According to DFT-PBEsol, Na2K3RbSb2 (space group P3m1) (remark: without LO-TO splitting) has a highest zone-center phonon frequency of 151 cm⁻¹.